LAK run on B4N3P (Cm) finished: mean electron effective mass = 0.38 electron masses
GGA-PBEsol run on Al3InSb3As (R3m) finished: mean electron effective mass = 0.14 electron masses